Simulation summary

V$_{2}$InN in P6$_{3}$/mmc, (0001)-oriented surface; r²SCAN; E$_{surf}$: 1.82 J m⁻²
Gd$_{2}$Zn in I4/mmm, (001)-oriented surface; r²SCAN; E$_{vac}$ − E$_{F}$: 3.36 eV
Zr$_{9}$C$_{4}$O$_{2}$ in C2/m, (20$\bar{3}$)-oriented surface; r²SCAN; E$_{vac}$ − E$_{F}$: 3.44 eV
CsZnBi in P$\bar{6}$m2; r2SCAN+rVV10; ΔE$_{f}$: -0.38 eV atom⁻¹